DFT results

r2SCAN+rVV10 run on Ru(0001)-p(2×2)-O (θ = 1/4, hcp sites), Cl atom (bonded to Ru of the surface) of reacted SOCl2 (split into OS (on Ru) and 2 × Cl (on Ru)), adsorbed at a surface density of 0.99 × 10¹⁴ per cm² (remark: other products may be lower) finished: length of the Cl-Ru bond to the substrate = 2.30 Å, Δz above the uppermost heavy atom of the adsorbate-free surface = 1.1 Å